{"formula": "La2O3(0001) (hexagonal, hydroxylated, 10.0 OH/nm²)", "case": "Cl atom (bonded to 3 La of the surface) of reacted Cl2 (split into 2 × Cl (on La)), at a coverage of 0.83/nm²", "xc": "r2SCAN on r2SCAN+rVV10 geometries", "remark": "one of several forms of this termination; the surface is metastable, as it has a lower form; other products may be lower", "Bader effective charge of chlorine in the ground state [e]": -0.79}